Calculated properties

1. Cs2InBi in #57: hybrid DFT (HSE06) calculated VBM–CBM gap 0.00 eV
2. Ba2LaBiO6 in I4/m: DFT (r2SCAN) formation enthalpy -2.60 eV/atom
3. Os4Pt5Pb in #65: DFT-PBE formation enthalpy 0.05 eV/atom
4. Na2ZrSe3 in C2/m: hybrid DFT (HSE06) calculated min. direct gap 2.26 eV